Calculated properties

Ba3 O9 Ti2 Zr1 (P-3m1, trigonal), [0001]–[1-100] shear strain: +4.5% / DFT (PBEsol) / nearest-neighbor distance averaged over all atoms 2.144 Å / minimum first-shell distance around Ba 2.800 Å / longest center-to-vertex distance in the Ba coordination polyhedron 2.953 Å
Co1 Fe1 Ni2 (Pmm2, orthorhombic) / DFT (LDA) / DOS within ~0.2 eV of EF 1.101 states/eV per atom / Fermi velocity averaged over the Fermi surface 2.503 10⁵ m/s / electron spin polarization in an energy window around EF -65.42 % / largest local spin magnetic moment μ_spin 2.569 μB
VNb2TaO8 (Pm), +2.25% shear strain between [010] and [100] / WC / magnetic moment per atom 0.20 μB per atom
S1 Se1 W1 (P-3m1, trigonal) / r2SCAN+D3(BJ) / enthalpy of formation -0.78 eV atom⁻¹